tetragonal AlCo4Fe2Si (space group P4/nmm) / GGA-PBEsol / heat of formation: -0.39 eV atom⁻¹
tetragonal ZrLa2O2 (space group I4/mmm) / r²SCAN / heat of formation: -1.95 eV atom⁻¹
orthorhombic PtRh5 (space group Cmmm) / r2SCAN+rVV10 / heat of formation: -0.02 eV atom⁻¹
tetragonal Zn4RhSc5 (space group P4/mmm) / r²SCAN / heat of formation: -0.55 eV atom⁻¹